{"formula": "SiO2(101) (α-cristobalite, 4.9 single silanols/nm²)", "case": "band of the C-C stretch of CH bonded to two C and Ru (mixed with the bend of CH bonded to two C and Ru; the lower in wavenumber of 2 such; 2 modes per cell) at the reacting site before the step O-Ru(EtCp)* + N2H4 → O-Ru(NHNH2)* + EtCpH (earlier: Ru(EtCp)(dmpd) binds at O-H and loses dmpd as Hdmpd; dmpd = 2,4-dimethylpentadienyl), 1.6 nm² surface cell", "xc": "r2SCAN+rVV10", "remark": "such values missed their lab check in r2SCAN+rVV10", "intensity-weighted mean harmonic frequency [cm⁻¹]": 1381, "harmonic wavenumber ν̃ of the deuterated analogue (D instead of H) [cm⁻¹]": 1338}